Relaxed structures from a DFT study of the reaction Ta-O-H* + LaCp3 → Ta-O-La(C5H5)2* + CpH (next cycle's ligand exchange; following O-H* + TaCl5 → O-TaCl4* + HCl and then O-TaCl4* + H2O → O-TaCl3(OH)* + HCl and then O-TaCl3(OH)* + H2O → O-TaCl2(OH)2* + HCl and then O-TaCl2(OH)2* + H2O → O-TaCl(OH)3* + HCl and then O-TaCl(OH)3* + H2O → O-Ta(OH)4* + HCl; the grafted Ta is bonded to one O and one OH of the surface) on α-cristobalite SiO2(101) with 4.9 single silanols per nm²

They can include metastable forms, forms that only their symmetry keeps from distorting, and reference structures, such as a clean host or a free molecule. Many lattices were held, and may come from another functional. Learned potentials proposed many of the starting structures, and made any amorphous part.

A slab (15 C, 34 H, 1 La, 68 O, 32 Si and 1 Ta atoms), relaxed in r2SCAN+rVV10 with the first 40 atoms held:
151
Lattice="12.8567 0 0 -2.0524 12.6918 0 0 0 27.5" pbc="T T F"
H 7.08 2.814 6
H 3.353 5.987 6
H -0.375 9.16 6
H 8.755 12.333 6
H 1.73 0.184 6.474
H 10.859 3.357 6.474
H 7.132 6.53 6.474
H 3.405 9.703 6.474
O 5.86 1.102 7.332
O 2.133 4.275 7.332
O 11.262 7.448 7.332
O 7.535 10.621 7.332
Si 6.589 2.542 7.355
Si 2.862 5.715 7.355
Si -0.866 8.888 7.355
Si 8.264 12.061 7.355
Si 2.254 0.295 7.843
O 9.267 0.518 7.773
Si 11.383 3.467 7.843
O 5.539 3.691 7.773
Si 7.656 6.64 7.843
O 1.812 6.864 7.773
Si 3.929 9.813 7.843
O 10.941 10.037 7.773
O 0 2.816 7.898
O 9.129 5.989 7.898
O 5.402 9.162 7.898
O 1.675 12.335 7.898
Si 5.232 0.017 8.345
O 2.383 1.84 8.29
Si 1.505 3.19 8.345
O 11.512 5.013 8.29
Si 10.634 6.363 8.345
O 7.785 8.186 8.29
Si 6.907 9.536 8.345
O 4.058 11.358 8.29
O 7.806 2.577 8.414
O 4.078 5.75 8.414
O 0.351 8.923 8.414
O 9.481 12.096 8.414
Si 9.104 1.719 8.85
Si 5.376 4.89 8.845
O 10.408 2.674 8.867
O 6.679 5.847 8.868
Si 1.651 8.062 8.853
O 2.954 9.02 8.866
Si 10.784 11.24 8.854
O -0.774 12.2 8.863
O 5.246 0.69 9.81
O 1.543 3.833 9.821
O 10.629 7.003 9.829
O 6.911 10.174 9.831
O 8.907 1.131 10.343
O 5.164 4.282 10.325
O 1.473 7.452 10.339
O 10.626 10.682 10.362
O 1.778 11.697 11.215
Si 4.59 0.429 11.256
O 0.058 2.222 11.267
Si 0.883 3.617 11.27
O 9.269 5.345 11.328
Si 10.023 6.777 11.308
O 5.544 8.493 11.304
Si 6.298 9.927 11.301
O 3.562 1.617 11.627
O -0.105 4.844 11.598
O 9.003 7.976 11.674
O 5.242 11.096 11.672
Si 5.723 4.464 11.832
Si 9.427 1.321 11.863
Si 1.987 7.682 11.86
Si -1.723 10.908 11.888
O 7.193 3.826 11.983
O 10.898 0.691 12.069
O 3.46 7.051 12.083
O -0.258 10.281 12.133
O 5.862 6.029 12.198
O 2.114 9.255 12.171
O 5.783 0.463 12.348
O 9.56 2.877 12.271
O -1.605 12.479 12.261
Si 12.426 1.132 12.367
O 2.055 3.616 12.388
Si 8.706 4.252 12.382
O 11.23 6.838 12.38
Si 5.009 7.383 12.351
O 7.484 9.979 12.397
Si 1.304 10.64 12.357
O 8.391 0.526 12.83
Si 3.38 2.768 12.754
O 4.689 3.708 12.823
Si -0.329 5.956 12.759
Si 8.819 9.136 12.791
O 10.076 10.15 12.844
Si 5.022 12.283 12.75
O 0.967 6.918 12.858
O 8.896 4.923 13.844
O 1.655 11.28 13.79
O -0.171 1.739 13.86
O 5.202 7.933 13.884
H 12.414 2.649 14.037
H 6.677 2.146 14.069
O 3.171 2.116 14.239
O -0.599 5.184 14.169
O 8.594 8.407 14.222
O 4.647 11.674 14.228
H 6.082 7.824 14.269
H 2.256 1.868 14.434
H 11.353 5.279 14.495
H 8.589 4.387 14.596
H 3.965 8.81 14.715
H 5.404 11.416 14.822
H 6.753 9.923 14.907
C 7.004 2.582 15.002
H 8.536 8.979 15
O 3.22 9.333 15.073
H 7.492 12.475 15.132
H 4.21 0.959 15.187
H 9.14 1.951 15.154
Ta 2.606 11.047 15.483
C 8.297 2.488 15.569
H 5.167 3.627 15.7
O 4.684 0.328 15.764
C 6.836 10.474 15.836
C 6.205 3.368 15.865
C 7.179 11.836 15.948
O 1.129 10.632 16.569
C 8.292 3.22 16.786
H 0.803 9.753 16.781
O 3.998 11.241 16.863
C 7.003 3.768 16.957
H 4.762 10.635 17.026
C 6.586 9.968 17.14
La 6.653 0.912 17.262
C 7.133 12.18 17.325
H 6.33 8.944 17.39
H 9.132 3.344 17.458
H 9.545 0.421 17.754
H 6.68 4.38 17.788
C 6.788 11.017 18.052
H 3.83 0.233 19.024
H 4.552 2.823 19.095
H 6.699 10.946 19.128
C 4.793 0.618 19.335
C 5.178 1.979 19.36
C 6.515 2.045 19.814
H 3.867 11.459 19.836
C 3.838 12.538 19.768
H 7.094 2.947 19.963
C 6.956 0.726 20.062
H 7.935 0.443 20.429

A slab (15 C, 34 H, 1 La, 68 O, 32 Si and 1 Ta atoms), relaxed in r2SCAN+rVV10 with the first 40 atoms held:
151
Lattice="12.8567 0 0 -2.0524 12.6918 0 0 0 27.5" pbc="T T F"
H 7.08 2.814 6
H 3.353 5.987 6
H -0.375 9.16 6
H 8.755 12.333 6
H 1.73 0.184 6.474
H 10.859 3.357 6.474
H 7.132 6.53 6.474
H 3.405 9.703 6.474
O 5.86 1.102 7.332
O 2.133 4.275 7.332
O 11.262 7.448 7.332
O 7.535 10.621 7.332
Si 6.589 2.542 7.355
Si 2.862 5.715 7.355
Si -0.866 8.888 7.355
Si 8.264 12.061 7.355
Si 2.254 0.294 7.843
O 9.266 0.518 7.774
Si 11.383 3.467 7.843
O 5.539 3.691 7.774
Si 7.656 6.64 7.843
O 1.812 6.864 7.774
Si 3.929 9.813 7.843
O 10.942 10.037 7.774
O 0 2.816 7.898
O 9.129 5.989 7.898
O 5.402 9.162 7.898
O 1.675 12.335 7.898
Si 5.232 0.017 8.345
O 2.383 1.84 8.29
Si 1.505 3.19 8.345
O 11.512 5.013 8.29
Si 10.634 6.363 8.345
O 7.785 8.186 8.29
Si 6.907 9.536 8.345
O 4.058 11.358 8.29
O 7.806 2.577 8.414
O 4.078 5.75 8.414
O 0.351 8.923 8.414
O 9.48 12.096 8.414
Si 9.108 1.723 8.845
Si 1.654 8.063 8.849
O 10.408 2.679 8.868
Si 5.374 4.891 8.851
O 6.68 5.846 8.867
O 2.953 9.025 8.865
Si 10.783 11.237 8.86
O -0.775 12.197 8.864
O 5.233 0.685 9.812
O 1.492 3.844 9.819
O 10.659 6.987 9.832
O 6.919 10.181 9.827
O 8.931 1.139 10.342
O 5.152 4.305 10.339
O 1.495 7.451 10.334
O 10.624 10.657 10.363
O 1.698 11.765 11.247
Si 4.548 0.479 11.255
O 0.077 2.228 11.32
Si 0.855 3.65 11.288
O 9.172 5.406 11.322
Si 10.003 6.796 11.29
O 5.506 8.527 11.292
Si 6.273 9.952 11.282
O 3.564 1.699 11.61
O -0.158 4.865 11.625
O 9.009 8.038 11.579
O 5.235 11.15 11.615
Si 9.427 1.38 11.862
Si 5.671 4.5 11.86
Si 1.974 7.724 11.857
Si -1.755 10.891 11.9
O 7.136 3.846 12.032
O 10.881 0.753 12.144
O 2.113 9.306 12.125
O 9.529 2.944 12.24
O 5.828 6.072 12.213
O 3.437 7.1 12.156
O -0.288 10.277 12.185
O -1.643 12.464 12.233
O 5.746 0.477 12.349
Si 12.429 1.14 12.415
O 2.048 3.704 12.371
Si 8.65 4.297 12.377
O 11.158 6.814 12.419
Si 4.991 7.438 12.379
O 7.442 10.006 12.399
Si 1.273 10.663 12.361
Si 8.765 9.135 12.749
Si 5.017 12.335 12.689
O 8.362 0.595 12.806
Si 3.329 2.809 12.782
Si -0.344 5.992 12.786
O 0.905 7.016 12.832
O 4.644 3.76 12.862
O 10.037 10.127 12.858
O 1.669 11.247 13.813
O -0.27 1.738 13.915
O 8.832 4.96 13.851
O 5.238 8.043 13.885
O 8.376 8.373 14.137
H 0.634 1.888 14.23
O 2.933 2.137 14.19
H 6.171 8.098 14.155
O 4.697 11.691 14.176
O -0.447 5.347 14.264
H 8.841 7.553 14.346
H 11.719 4.693 14.412
H 7.598 11.945 14.509
H 3.562 1.526 14.646
H 6.913 1.933 14.551
H 8.683 4.353 14.599
H 4.046 8.99 14.846
H 5.451 11.521 14.768
H 9.586 1.972 14.866
O 3.366 9.531 15.292
O 4.673 0.541 15.429
C 7.447 2.292 15.423
Ta 2.689 11.279 15.453
C 8.853 2.358 15.561
C 7.722 11.719 15.562
H 5.372 1.095 15.8
H 6.413 9.934 15.897
H 11.326 0.505 16.154
C 7.108 10.671 16.289
C 8.626 12.373 16.429
C 6.866 2.875 16.58
O 1.295 10.935 16.663
H 5.808 3.037 16.757
C 9.138 2.981 16.801
H 0.872 10.084 16.809
O 4.156 11.656 16.827
H 10.128 3.183 17.196
H 4.416 10.825 17.249
C 7.912 3.305 17.422
La 8.169 0.418 17.58
C 7.621 10.685 17.603
C 8.566 11.735 17.686
H 7.796 3.805 18.374
H 7.364 9.995 18.396
H 9.16 11.988 18.555
H 3.328 12.529 19.534
C 6.404 0.083 19.787
H 6.373 2.303 19.833
C 6.928 1.38 19.937
H 5.31 10.77 19.995
C 5.398 11.849 20.011
C 8.304 1.264 20.253
C 6.568 12.58 20.311
H 8.985 2.082 20.451
H 7.534 12.159 20.555

A slab (10 C, 28 H, 1 La, 68 O, 32 Si and 1 Ta atoms), relaxed in r2SCAN+rVV10 with the first 40 atoms held:
140
Lattice="12.8567 0 0 -2.0524 12.6918 0 0 0 27.5" pbc="T T F"
H 7.08 2.814 6
H 3.353 5.987 6
H -0.375 9.16 6
H 8.755 12.333 6
H 1.73 0.184 6.474
H 10.859 3.357 6.474
H 7.132 6.53 6.474
H 3.405 9.703 6.474
O 5.86 1.102 7.332
O 2.133 4.275 7.332
O 11.262 7.448 7.332
O 7.535 10.621 7.332
Si 6.589 2.542 7.355
Si 2.862 5.715 7.355
Si -0.866 8.888 7.355
Si 8.264 12.061 7.355
Si 2.254 0.295 7.843
O 9.267 0.518 7.773
Si 11.383 3.467 7.843
O 5.539 3.691 7.773
Si 7.656 6.64 7.843
O 1.812 6.864 7.773
Si 3.929 9.813 7.843
O 10.941 10.037 7.773
O 0 2.816 7.898
O 9.129 5.989 7.898
O 5.402 9.162 7.898
O 1.675 12.335 7.898
Si 5.232 0.017 8.345
O 2.383 1.84 8.29
Si 1.505 3.19 8.345
O 11.512 5.013 8.29
Si 10.634 6.363 8.345
O 7.785 8.186 8.29
Si 6.907 9.536 8.345
O 4.058 11.358 8.29
O 7.806 2.577 8.414
O 4.078 5.75 8.414
O 0.351 8.923 8.414
O 9.481 12.096 8.414
Si 5.372 4.889 8.849
Si 1.651 8.062 8.85
Si 9.106 1.721 8.857
O 10.408 2.677 8.864
O 6.679 5.844 8.867
O 2.953 9.02 8.866
Si 10.783 11.24 8.851
O -0.775 12.197 8.863
O 5.239 0.681 9.812
O 1.549 3.845 9.814
O 10.652 6.989 9.836
O 6.924 10.17 9.829
O 5.126 4.305 10.333
O 1.476 7.451 10.339
O 10.608 10.664 10.35
O 8.934 1.169 10.37
O 1.67 11.789 11.244
Si 4.559 0.479 11.259
O 0.065 2.251 11.265
Si 0.896 3.642 11.268
O 9.159 5.393 11.3
Si 10.003 6.773 11.295
O 5.451 8.532 11.263
Si 6.249 9.942 11.272
O 3.592 1.715 11.607
O -0.081 4.896 11.569
O 9.031 8.019 11.638
O 5.246 11.166 11.593
Si 5.65 4.504 11.85
Si 9.415 1.394 11.906
Si 1.957 7.767 11.853
Si -1.767 10.922 11.877
O 7.117 3.856 11.999
O 2.09 9.347 12.086
O 10.889 0.798 12.162
O 5.808 6.081 12.193
O 3.4 7.108 12.167
O -0.316 10.275 12.162
O -1.635 12.496 12.202
O 5.756 0.463 12.35
O 9.499 2.955 12.308
Si 12.443 1.176 12.388
O 2.046 3.67 12.395
Si 8.62 4.307 12.383
O 11.169 6.74 12.418
Si 4.963 7.442 12.358
O 7.397 9.929 12.408
Si 1.24 10.698 12.368
Si 5.022 12.316 12.709
O 8.367 0.581 12.847
Si 3.346 2.791 12.802
Si -0.303 5.969 12.757
Si 8.769 9.152 12.772
O 9.999 10.197 12.832
O 4.631 3.784 12.872
O 0.877 7.093 12.872
O 1.57 11.265 13.826
O -0.174 1.817 13.863
O 8.763 4.892 13.888
O 5.191 8.035 13.867
H 8.544 5.813 14.061
H 11.312 8.324 14.073
O 4.68 11.585 14.141
H 0.746 1.835 14.176
O 2.96 2.103 14.201
O -0.323 5.265 14.213
H 6.097 8.193 14.168
O 8.47 8.44 14.207
H -0.592 4.341 14.282
H 3.793 8.843 14.615
H 3.561 1.464 14.678
H 9.223 8.394 14.829
H 5.293 11.579 14.891
O 2.963 9.221 14.958
C 11.297 8.436 15.148
H -1.211 10.624 15.405
O 4.521 0.44 15.536
Ta 2.659 11.15 15.479
H 2.186 4.983 15.817
C -1.366 9.649 15.849
H 11.016 6.342 15.877
C 11.163 7.389 16.102
La 1.021 8.193 16.15
H 5.019 0.933 16.195
H 4.162 6.751 16.237
C 2.239 5.698 16.63
O 4.278 11.25 16.59
O 1.486 10.522 16.666
C 3.28 6.627 16.853
C -1.362 9.352 17.227
C 11.284 7.965 17.383
H 4.295 10.862 17.468
C 1.276 5.866 17.649
H 0.36 5.3 17.761
C 2.96 7.374 18.007
H -1.213 10.069 18.025
H 11.223 7.433 18.323
H 3.563 8.159 18.448
C 1.718 6.906 18.5
H 1.209 7.264 19.387

A slab (10 C, 28 H, 1 La, 68 O, 32 Si and 1 Ta atoms), relaxed in r2SCAN+rVV10 with the first 40 atoms held:
140
Lattice="12.8567 0 0 -2.0524 12.6918 0 0 0 27.5" pbc="T T F"
H 7.08 2.814 6
H 3.353 5.987 6
H -0.375 9.16 6
H 8.755 12.333 6
H 1.73 0.184 6.474
H 10.859 3.357 6.474
H 7.132 6.53 6.474
H 3.405 9.703 6.474
O 5.86 1.102 7.332
O 2.133 4.275 7.332
O 11.262 7.448 7.332
O 7.535 10.621 7.332
Si 6.589 2.542 7.355
Si 2.862 5.715 7.355
Si -0.866 8.888 7.355
Si 8.264 12.061 7.355
Si 2.254 0.295 7.843
O 9.267 0.518 7.773
Si 11.383 3.467 7.843
O 5.539 3.691 7.773
Si 7.656 6.64 7.843
O 1.812 6.864 7.773
Si 3.929 9.813 7.843
O 10.941 10.037 7.773
O 0 2.816 7.898
O 9.129 5.989 7.898
O 5.402 9.162 7.898
O 1.675 12.335 7.898
Si 5.232 0.017 8.345
O 2.383 1.84 8.29
Si 1.505 3.19 8.345
O 11.512 5.013 8.29
Si 10.634 6.363 8.345
O 7.785 8.186 8.29
Si 6.907 9.536 8.345
O 4.058 11.358 8.29
O 7.806 2.577 8.414
O 4.078 5.75 8.414
O 0.351 8.923 8.414
O 9.481 12.096 8.414
Si 9.107 1.72 8.853
O 10.407 2.679 8.864
Si 5.375 4.889 8.851
O 6.678 5.847 8.866
Si 1.651 8.061 8.854
O 2.953 9.019 8.867
Si 10.783 11.24 8.851
O -0.775 12.197 8.863
O 5.233 0.688 9.81
O 1.563 3.847 9.812
O 10.617 7.014 9.827
O 6.911 10.189 9.818
O 5.164 4.291 10.337
O 1.478 7.454 10.349
O 8.947 1.139 10.356
O 10.605 10.668 10.351
O 0.041 2.275 11.25
Si 4.551 0.5 11.258
Si 0.886 3.656 11.254
O 9.152 5.425 11.311
Si 9.968 6.821 11.292
O 5.434 8.583 11.279
Si 6.236 9.991 11.264
O 1.674 11.802 11.251
O -0.079 4.924 11.53
O 3.576 1.736 11.596
O 5.231 11.219 11.574
O 9.007 8.064 11.667
Si 9.424 1.403 11.885
Si 5.653 4.53 11.862
Si 1.949 7.767 11.869
Si -1.77 10.939 11.876
O 7.116 3.899 12.093
O 2.061 9.347 12.104
O 10.892 0.808 12.185
O 9.523 2.978 12.21
O 5.793 6.114 12.153
O 3.4 7.138 12.2
O -0.321 10.296 12.167
O -1.629 12.518 12.183
O 5.744 0.507 12.352
Si 12.447 1.195 12.381
O 2.016 3.682 12.404
Si 8.642 4.322 12.39
O 11.167 6.802 12.384
Si 4.967 7.476 12.367
O 7.397 10.019 12.381
Si 1.235 10.714 12.375
Si -0.342 5.979 12.721
Si 5.016 12.361 12.7
O 8.36 0.628 12.84
Si 3.332 2.811 12.795
Si 8.742 9.216 12.787
O 10.003 10.227 12.845
O 4.606 3.816 12.864
O 0.876 7.061 12.891
O -0.124 1.845 13.847
O 1.568 11.286 13.83
O 8.761 4.903 13.898
O 5.235 8.047 13.876
O -0.59 5.209 14.132
O 4.682 11.631 14.135
H 0.798 1.8 14.154
O 2.949 2.116 14.192
H -0.301 4.289 14.203
H 9.641 5.087 14.244
H 6.154 8.142 14.174
H 11.181 8.11 14.165
O 8.375 8.591 14.237
H 3.851 8.888 14.621
H 3.557 1.484 14.674
H 9.107 8.382 14.841
O 3.011 9.266 14.94
H 5.313 11.606 14.869
C 11.249 8.301 15.227
H -1.333 10.515 15.297
O 4.513 0.471 15.531
Ta 2.672 11.182 15.476
H 2.031 4.922 15.575
H 4.105 6.597 15.85
C -1.409 9.571 15.821
H 11.114 6.262 16.131
La 1.049 8.207 16.079
H 5.024 0.971 16.175
C 11.227 7.329 16.261
C 2.174 5.624 16.388
C 3.273 6.501 16.535
O 4.283 11.301 16.594
O 1.503 10.528 16.653
C -1.301 9.381 17.213
C 1.311 5.811 17.49
C 11.415 8.003 17.485
H 4.304 10.913 17.472
H 0.385 5.282 17.673
C 3.091 7.23 17.729
H -1.122 10.16 17.942
H 3.766 7.978 18.127
C 1.876 6.809 18.32
H 11.443 7.542 18.464
H 1.463 7.166 19.255

A slab (10 C, 28 H, 1 La, 68 O, 32 Si and 1 Ta atoms), relaxed in r2SCAN+rVV10 with the first 40 atoms held:
140
Lattice="12.8567 0 0 -2.0524 12.6918 0 0 0 27.5" pbc="T T F"
H 7.08 2.814 6
H 3.353 5.987 6
H -0.375 9.16 6
H 8.755 12.333 6
H 1.73 0.184 6.474
H 10.859 3.357 6.474
H 7.132 6.53 6.474
H 3.405 9.703 6.474
O 5.86 1.102 7.332
O 2.133 4.275 7.332
O 11.262 7.448 7.332
O 7.535 10.621 7.332
Si 6.589 2.542 7.355
Si 2.862 5.715 7.355
Si -0.866 8.888 7.355
Si 8.264 12.061 7.355
Si 2.254 0.295 7.843
O 9.267 0.518 7.773
Si 11.383 3.467 7.843
O 5.539 3.691 7.773
Si 7.656 6.64 7.843
O 1.812 6.864 7.773
Si 3.929 9.813 7.843
O 10.941 10.037 7.773
O 0 2.816 7.898
O 9.129 5.989 7.898
O 5.402 9.162 7.898
O 1.675 12.335 7.898
Si 5.232 0.017 8.345
O 2.383 1.84 8.29
Si 1.505 3.19 8.345
O 11.512 5.013 8.29
Si 10.634 6.363 8.345
O 7.785 8.186 8.29
Si 6.907 9.536 8.345
O 4.058 11.358 8.29
O 7.806 2.577 8.414
O 4.078 5.75 8.414
O 0.351 8.923 8.414
O 9.481 12.096 8.414
Si 5.373 4.889 8.849
Si 1.653 8.061 8.849
Si 9.106 1.719 8.856
O 10.407 2.678 8.865
O 6.68 5.843 8.868
O 2.953 9.02 8.865
Si 10.78 11.239 8.852
O -0.776 12.194 8.863
O 5.26 0.703 9.802
O 1.551 3.832 9.822
O 10.624 6.996 9.837
O 6.925 10.2 9.811
O 5.139 4.295 10.333
O 1.499 7.432 10.334
O 10.582 10.661 10.347
O 8.936 1.151 10.365
Si 4.574 0.494 11.244
O 1.669 11.816 11.185
O 0.07 2.255 11.294
Si 0.918 3.635 11.286
O 9.217 5.379 11.341
Si 10.019 6.785 11.319
O 5.529 8.532 11.264
Si 6.281 9.966 11.265
O 3.61 1.728 11.603
O -0.038 4.906 11.597
O 5.24 11.155 11.598
O 9.035 8.004 11.715
Si 5.667 4.499 11.847
Si 2.011 7.796 11.828
Si 9.421 1.36 11.899
Si -1.752 10.904 11.863
O 7.133 3.843 12.006
O 2.136 9.382 11.986
O -0.292 10.256 12.079
O 10.898 0.769 12.155
O 5.831 6.073 12.178
O 3.452 7.144 12.159
O -1.618 12.48 12.192
O 5.758 0.459 12.347
O 9.508 2.922 12.302
Si 1.254 10.704 12.29
Si 12.45 1.153 12.393
O 2.067 3.66 12.415
Si 8.641 4.284 12.381
O 11.232 6.784 12.392
Si 5.022 7.45 12.358
O 7.46 10.017 12.361
Si -0.248 6.019 12.744
Si 5.016 12.3 12.718
O 8.369 0.56 12.849
Si 3.372 2.784 12.816
Si 8.775 9.185 12.803
O 4.654 3.784 12.882
O 0.932 7.146 12.871
O 10.061 10.166 12.86
O 8.778 4.981 13.842
O 1.558 11.26 13.754
O -0.175 1.77 13.881
O 5.268 8.036 13.864
O 4.645 11.586 14.148
H 0.743 1.774 14.196
O 2.999 2.083 14.211
O -0.247 5.376 14.234
H 6.182 8.156 14.168
O 8.354 8.607 14.259
H -0.509 4.457 14.354
H 10.851 7.423 14.491
H 8.469 4.513 14.621
H 3.782 8.778 14.56
H 3.566 1.41 14.682
O 2.907 9.131 14.8
H 9.047 8.316 14.874
H 5.266 11.497 14.884
H 11.205 9.992 15.26
Ta 2.568 11.018 15.434
H 3.995 6.283 15.509
C 11.066 7.771 15.492
O 4.417 0.307 15.597
H 1.935 4.619 15.93
C 11.268 9.116 15.895
La 0.986 7.944 15.971
H 4.853 0.754 16.329
C 3.3 6.329 16.339
O 1.358 10.307 16.53
C 2.211 5.455 16.56
H 11.192 5.86 16.629
C 11.261 6.94 16.619
O 4.165 11.058 16.578
C -1.274 9.107 17.269
C 3.323 7.272 17.388
H 4.162 10.62 17.433
H 4.042 8.074 17.5
C 1.556 5.863 17.741
C 11.578 7.768 17.715
H -1.039 9.977 17.866
H 0.689 5.391 18.185
C 2.241 6.992 18.254
H -1.076 7.437 18.726
H 1.991 7.531 19.16

A slab (10 C, 28 H, 1 La, 68 O, 32 Si and 1 Ta atoms), relaxed in r2SCAN+rVV10 with the first 40 atoms held:
140
Lattice="12.8567 0 0 -2.0524 12.6918 0 0 0 27.5" pbc="T T F"
H 7.08 2.814 6
H 3.353 5.987 6
H -0.375 9.16 6
H 8.755 12.333 6
H 1.73 0.184 6.474
H 10.859 3.357 6.474
H 7.132 6.53 6.474
H 3.405 9.703 6.474
O 5.86 1.102 7.332
O 2.133 4.275 7.332
O 11.262 7.448 7.332
O 7.535 10.621 7.332
Si 6.589 2.542 7.355
Si 2.862 5.715 7.355
Si -0.866 8.888 7.355
Si 8.264 12.061 7.355
Si 2.254 0.294 7.843
O 9.266 0.518 7.774
Si 11.383 3.467 7.843
O 5.539 3.691 7.774
Si 7.656 6.64 7.843
O 1.812 6.864 7.774
Si 3.929 9.813 7.843
O 10.942 10.037 7.774
O 0 2.816 7.898
O 9.129 5.989 7.898
O 5.402 9.162 7.898
O 1.675 12.335 7.898
Si 5.232 0.017 8.345
O 2.383 1.84 8.29
Si 1.505 3.19 8.345
O 11.512 5.013 8.29
Si 10.634 6.363 8.345
O 7.785 8.186 8.29
Si 6.907 9.536 8.345
O 4.058 11.358 8.29
O 7.806 2.577 8.414
O 4.078 5.75 8.414
O 0.351 8.923 8.414
O 9.48 12.096 8.414
Si 5.372 4.892 8.846
Si 1.652 8.062 8.849
Si 9.108 1.722 8.854
O 10.41 2.676 8.867
O 6.68 5.843 8.869
O 2.953 9.023 8.866
Si 10.782 11.237 8.857
O -0.774 12.194 8.866
O 5.237 0.673 9.819
O 1.518 3.842 9.819
O 10.684 6.992 9.83
O 6.919 10.177 9.831
O 5.121 4.308 10.329
O 1.486 7.439 10.328
O 8.932 1.165 10.364
O 10.601 10.655 10.356
Si 4.577 0.439 11.27
O 0.144 2.159 11.278
Si 0.892 3.599 11.284
O 9.259 5.322 11.261
Si 10.046 6.736 11.286
O 5.526 8.485 11.271
Si 6.292 9.911 11.289
O 1.754 11.712 11.259
O 3.576 1.639 11.646
O -0.148 4.785 11.639
O 9.015 7.943 11.603
O 5.253 11.09 11.676
Si 5.678 4.48 11.835
Si 9.438 1.367 11.891
O 7.151 3.833 11.933
Si 1.979 7.683 11.851
Si -1.749 10.847 11.887
O 10.909 0.76 12.124
O 3.447 7.054 12.117
O 2.127 9.257 12.145
O -0.276 10.226 12.109
O 5.84 6.042 12.231
O 9.513 2.918 12.332
Si 8.649 4.287 12.346
O -1.64 12.411 12.269
O 5.79 0.467 12.351
Si 12.462 1.111 12.397
O 2.078 3.66 12.375
O 11.194 6.756 12.421
Si 4.994 7.407 12.36
O 7.468 9.937 12.401
Si 1.276 10.613 12.358
Si 5.037 12.299 12.723
O 8.402 0.534 12.827
Si 3.359 2.769 12.8
Si -0.318 5.92 12.793
O 0.925 6.955 12.826
Si 8.79 9.062 12.75
O 10.06 10.058 12.845
O 4.679 3.72 12.852
O 8.732 5.07 13.77
O 1.592 11.189 13.821
O -0.211 1.762 13.876
O 5.216 8.033 13.863
H 6.729 2.293 14.025
H 0.7 1.837 14.2
O 2.982 2.131 14.227
H 6.141 8.049 14.16
O 8.426 8.325 14.162
O 4.666 11.69 14.216
H 12.053 4.387 14.342
O -0.418 5.265 14.266
H 8.788 7.434 14.278
H 8.299 4.621 14.516
H 5.252 11.008 14.565
H 3.592 1.484 14.677
H 3.95 8.98 14.875
C 7.123 2.652 14.965
O 3.343 9.569 15.35
H 8.846 1.3 15.359
H 5.741 4.343 15.429
O 4.602 0.494 15.499
Ta 2.562 11.316 15.494
C 8.219 2.122 15.68
C 6.595 3.739 15.711
O 1.126 10.932 16.666
H 0.809 10.029 16.771
C 8.37 2.876 16.87
C 7.375 3.877 16.886
O 3.968 11.669 16.992
La 5.892 1.438 17.175
H 4.314 10.88 17.418
H 2.671 2.429 17.501
H 9.142 2.735 17.617
H 7.231 4.619 17.661
C 3.444 2.257 18.239
H 4.421 4.254 18.407
H 3.181 0.101 18.729
C 4.373 3.215 18.708
C 3.708 1.033 18.892
C 5.216 2.581 19.65
C 4.803 1.232 19.763
H 6.018 3.052 20.204
H 5.239 0.486 20.416
